Computed values

Ti vacancy in a stack of orthorhombic Hf0.5Zr0.5O2 between TiN(111) electrodes with 5.6 more O per nm², located in the electrode at a distance of 2.3 Å from interface #1, CN = 6 (N), areal concentration 6.3×10¹³ cm⁻² by HSE06 (remark: one site in one model; run without spin; a hybrid's energy for a metal is a doubtful reference; not checked against measurements) => formation energy at the electrode's Fermi level (against hcp Ti) 2.88 eV
F on O's site in a stack of monoclinic HfO2(010) between TiN(001) electrodes, 7.3 Å from the electrode's outer plane at interface 1, in the monoclinic HfO2, at a site bonded to 3 Hf, 9.4×10¹³ per cm² by HSE06 (remark: one site in one model; not checked against measurements) => E^f at E_F of the metal electrode, vs. F2 and O2 molecules 0.66 eV
C in place of O in the a-Al2O3 stack between Mo(110) electrodes, with an added 6.2 O/nm², interface 1, 0.9 Å from the electrode's outermost plane, site bonded to 1 Al and 3 Mo, 8.9×10¹³ /cm² by LAK (remark: one site in one model; the defect moves or rebonds away from this site; includes another atom's leaving its site; includes a wider rearrangement of the stack; not checked against measurements) => energy of formation with respect to graphite and isolated O2 molecules, with the Fermi level set by the electrode 3.27 eV
substitutional Si_Hf in a W(110)/m-HfO2(010)/W(110) stack with 5.6 excess O atoms per nm², 2.0 Å from the electrode's outer plane at interface 1, at a site bonded to 6 O, 9.4×10¹³ per cm² by LAK (remark: one site in one model; includes another atom's leaving its site; includes a wider rearrangement of the stack; not checked against measurements) => formation energy E_f with E_F set by the electrode (Si and hcp Hf references) 3.14 eV
substitutional Mg_Hf in a Mo(110)/m-HfO2(010)/Mo(110) stack with 5.6 excess O atoms per nm², site in the monoclinic-phase HfO2 film with 7 O bonds, 3.2 Å from the electrode's outermost plane at interface 1, 9.4×10¹³ cm⁻² by PBEsol (remark: one site in one model; not checked against measurements) => formation energy at the electrode's Fermi level (against hcp Mg and hcp Hf) 2.06 eV
O on N's site in a stack of monoclinic ZrO2(010) between TiN(001) electrodes, 4.2 Å inside the electrode from interface 1, at a site bonded to 6 Ti, 9.2×10¹³ per cm² by HSE06 (remark: one site in one model; not checked against measurements) => E^f at E_F of the metal electrode, vs. O2 and N2 molecules -1.70 eV
V_O in an Pt(111)/m-HfO2(010)/Pt(111) stack, site in the monoclinic-phase HfO2 film with 3 Hf bonds, 7.1 Å from the electrode's outermost plane at interface 1, 9.4×10¹³ cm⁻² by r2SCAN (remark: one site in one model; includes a wider rearrangement of the stack; a lone defect's would differ; not checked against measurements) => E_form (E_F = electrode Fermi level, μ referenced to molecular O2) 5.21 eV, E_scav(O), this site → interstitial in the electrode interior (negative = exothermic) 6.30 eV, interface segregation energy of O from this site, nearer interface (negative if favourable) 2.68 eV
oxygen vacancy in TaN(001)/a-HfO2/TaN(001) stack (+4.8 O/nm²), distance to the outermost electrode plane 5.7 Å, interface 1, in am-HfO2, coordination 3 Hf, sheet density 8.0×10¹³ cm⁻² by HSE06 (remark: one site in one model; only metastable here; includes a wider rearrangement of the stack; not checked against measurements) => E_form (E_F = electrode Fermi level, μ referenced to molecular O2) 6.10 eV, O scavenging energy, site to pre-existing electrode N vacancy (negative if favorable) 4.56 eV, interface segregation energy of O from this site, nearer interface (negative if favourable) 2.91 eV
interstitial F in a stack of amorphous SiO2 between Ru(0001) electrodes with 1.1 more O per nm², 1.7 Å from the electrode's outer plane at interface 1, 10.5×10¹³ per cm² by HSE06 (remark: one site in one model; run without spin; not checked against measurements) => E_form (E_F = electrode Fermi level, μ referenced to molecular F2) -3.18 eV
O interstitial in a Ti3AlC(001)/amorphous HfO2/Ti3AlC(001) stack, distance to the outermost electrode plane 1.8 Å, interface 2, sheet density 7.2×10¹³ cm⁻² by LAK (remark: one site in one model; not checked against measurements) => E_form (E_F = electrode Fermi level, μ referenced to molecular O2) -5.45 eV